First-principles data

HfO2 (space group Pca21), Y on Hf's site next to a vacancy of O, charge +2, spin 1/2, on the O site with 3 Hf at a mean 2.10 Å, about C1 symmetry, nucleus: Hf with 7 O at 2.01 to 2.25 Å, 3.09 Å from the atom with the most spin by r2SCAN on HSE06 geometries (remark: the electron may be partly the host's own; the isotropic part lacks core polarization) → isotropic hyperfine coupling constant of ¹⁷⁷Hf -6.67 MHz, ¹⁷⁷Hf anisotropic hyperfine parameter b (A∥ = a + 2b) -0.18 MHz